Crystal	System	Theory	Remark	Barrier along the proposed path, relative to the adsorbed reactant [eV]
MoOCl4(ads) → MoCl4(ads) + O(ads) on Mo(110) at a H precoverage of 10.7 nm⁻²	surface cell area 1.12 nm²	r2SCAN+rVV10//rev-vdW-DF2	the same calculation in rev-vdW-DF2 missed its lab check on clean surfaces' barriers; an adsorbed state may be short-lived; it may split as it lands; the layer rearranges into a higher form than its reference, and a lower one may exist; no saddle, as the path falls straight to the products	0.07